DFT results

TPSS gives HfCo2Cu (P4/mmm) (on the lattice of HfRh2Cu) a magnetic moment per atom of 0.22 μB per atom. PBEsol predicts that Al3B3As4Sb2 (P3m1, No. 156) ((0001) plane strained biaxially by -0.75%) has a mean atomic volume of 19.4 Å³/atom. PBEsol gives Ti3Ru (Fm-3m, No. 225) a mean atomic volume of 15.0 Å³/atom. PBEsol gives SrAuCuGe2 (I-4m2, No. 119) ((001) plane strained biaxially by +1.5%) a lattice strain Δd/d0 of the (001) planes of -1.242 %. PBEsol gives CdZn3O4 (R-3m, No. 166) a Voigt–Reuss–Hill shear modulus of 60.17 GPa, a Young's modulus E in the Hill approximation of 162.1 GPa, a second-order elastic constant C11 of 256.0 GPa, a second-order elastic constant C12 of 140.0 GPa and a second-order elastic constant C13 of 128.6 GPa. HSE06 predicts that GeSi3 (P-6m2, No. 187) has a calculated energy gap of 0.95 eV. PBEsol predicts that MgZnS2 (I-42d, No. 122) (3 GPa) has a minimum optical phonon frequency ω_min at the Γ point (imaginary modes negative) of 91.31 1/cm, a ⟨ε∞⟩ of 5.021, a n∞ (orientational average) of 2.241 and a Δn (ne − no) of 0.017. r2SCAN predicts that Ge2Sn5Si (Cmm2) (+1.5% biaxial strain in the (001) plane) has a density of states within about 0.2 eV of the Fermi energy of 0.086 states/eV per atom, an energy difference ΔE with respect to the unstrained lattice of 3.282 meV per atom and an avg. in-plane stress (+ = tension) of 1.151 GPa.